DFT results

Compound  System  Functional  Remark  Result
[B(C2H3O2)(OH)3]- (solvent: water)  tetrahedral, singlet, ligand bound by 1 carboxyl O; ligand, in any protonation state: acetate  ωB97M-V/SMD//B3LYP-D4 with 12 explicit outer waters  -  net intrinsic atomic orbital charge of the outer-sphere water molecules -0.26 e
the reaction RuF5* + Si(CH3)3* → RuF4* + SiF(CH3)3* on Ru(0001)  -  r2SCAN+rVV10//rev-vdW-DF2  the same calculation in rev-vdW-DF2 missed its lab check; a lower minimum lies just before the saddle; further bonds break past the saddle  ETS − EIS, with the reactants adsorbed separately as the initial state 0.55 eV